Calculated properties

1. NaAgMn2Br6 (space group R3): r²SCAN+U+rVV10 shifted to the HSE06 gap onset of direct absorption at 1 per μm 4.45 eV, calculated onset above band gap 0.47 eV, onset of direct absorption at 10 per μm 4.79 eV, direct absorption at 589 nm 0.00 per μm, efficiency of an ideal solar cell 0.5 μm thick by direct absorption 0.0 %
2. C15H14N4O (space group P-1): r²SCAN+rVV10 shifted to the HSE06 gap onset of direct absorption at 1 per μm 4.48 eV, calculated onset above band gap 0.03 eV, onset of direct absorption at 10 per μm 4.61 eV, direct absorption at 589 nm 0.00 per μm, efficiency of an ideal solar cell 0.5 μm thick by direct absorption 0.0 %
3. C-type chromium metaphosphate: r²SCAN+U shifted to the HSE06 gap onset of direct absorption at 1 per μm 5.34 eV, calculated onset above band gap 0.13 eV, onset of direct absorption at 10 per μm 6.57 eV, direct absorption at 589 nm 0.00 per μm, efficiency of an ideal solar cell 0.5 μm thick by direct absorption 0.0 %
4. beta-thallium perrhenate: r²SCAN shifted to the HSE06 gap onset of direct absorption at 1 per μm 4.26 eV, calculated onset above band gap 0.00 eV, onset of direct absorption at 10 per μm 4.28 eV, direct absorption at 589 nm 0.00 per μm, efficiency of an ideal solar cell 0.5 μm thick by direct absorption 0.0 %
5. C$_{12}$H$_{12}$BiBr$_{3}$N$_{2}$ (space group P$\bar{1}$, No. 2): r²SCAN+rVV10 shifted to the HSE06 gap onset of direct absorption at 1 per μm 4.08 eV, calculated onset above band gap 0.13 eV, onset of direct absorption at 10 per μm 4.65 eV, direct absorption at 589 nm 0.00 per μm, efficiency of an ideal solar cell 0.5 μm thick by direct absorption 0.0 %
6. NaTl3Be2Cl8 (space group P-3m1): r²SCAN+rVV10 shifted to the HSE06 gap onset of direct absorption at 1 per μm 5.29 eV, calculated onset above band gap 0.00 eV, onset of direct absorption at 10 per μm 5.56 eV, direct absorption at 589 nm 0.00 per μm, efficiency of an ideal solar cell 0.5 μm thick by direct absorption 0.0 %
7. As1 F3 I1 K1 (space group P$\bar{1}$, No. 2): r²SCAN shifted to the HSE06 gap onset of direct absorption at 1 per μm 4.60 eV, calculated onset above band gap 0.05 eV, onset of direct absorption at 10 per μm 4.68 eV, direct absorption at 589 nm 0.00 per μm, efficiency of an ideal solar cell 0.5 μm thick by direct absorption 0.0 %
8. BaZnF$_{4}$ (barium zinc fluoride) (space group I4/mcm, No. 140): r²SCAN shifted to the HSE06 gap onset of direct absorption at 1 per μm 8.19 eV, calculated onset above band gap 1.41 eV, onset of direct absorption at 10 per μm 8.57 eV, direct absorption at 589 nm 0.00 per μm, efficiency of an ideal solar cell 0.5 μm thick by direct absorption 0.0 %
9. C$_{20}$H$_{10}$O$_{18}$Sm$_{2}$ (space group P$\bar{1}$, No. 2): r²SCAN+rVV10 shifted to the HSE06 gap (remark: 4f levels left out) onset of direct absorption at 1 per μm 3.81 eV, calculated onset above band gap 0.02 eV, onset of direct absorption at 10 per μm 3.85 eV, direct absorption at 589 nm 0.00 per μm, efficiency of an ideal solar cell 0.5 μm thick by direct absorption 0.2 %
10. TmMoO4Br (space group P-1): r²SCAN shifted to the HSE06 gap (remark: 4f levels left out) onset of direct absorption at 1 per μm 3.83 eV, calculated onset above band gap 0.86 eV, onset of direct absorption at 10 per μm 4.32 eV, direct absorption at 589 nm 0.00 per μm, efficiency of an ideal solar cell 0.5 μm thick by direct absorption 0.5 %
11. Al2 Br8 In1 Rb1 (space group R$\bar{3}$, No. 148): r²SCAN+rVV10 shifted to the HSE06 gap onset of direct absorption at 1 per μm 4.51 eV, calculated onset above band gap 0.11 eV, onset of direct absorption at 10 per μm 4.85 eV, direct absorption at 589 nm 0.00 per μm, efficiency of an ideal solar cell 0.5 μm thick by direct absorption 0.0 %
12. Pb2(IO3)(PO4) (space group P21/c): r²SCAN shifted to the HSE06 gap onset of direct absorption at 1 per μm 4.76 eV, calculated onset above band gap 0.19 eV, onset of direct absorption at 10 per μm 5.07 eV, direct absorption at 589 nm 0.00 per μm, efficiency of an ideal solar cell 0.5 μm thick by direct absorption 0.0 %